Simulation summary

## Pr3Tl5 (Cmcm), (111) surface, ending in Pr over Pr and 2 Tl
DFT (r2SCAN) results
surface energy σ: 0.76 J/m2